Calculated properties

Bi2AsSeCl (I-4m2)
functional: LDA
remark: without LO-TO splitting
ω_max(Γ): 221 1/cm

Sn₂Cd₃SSe₄ (#160)
functional: MACE-MPA-0 (machine-learned potential)
remark: without LO-TO splitting
ω_max(Γ): 227 1/cm

WV2C (Cmcm)
functional: MACE-MPA-0 (machine-learned potential)
remark: without LO-TO splitting
ω_max(Γ): 399 1/cm

Mo₂PbBaO₈ (#82)
functional: MACE-MPA-0 (machine-learned potential)
remark: without LO-TO splitting
ω_max(Γ): 833 1/cm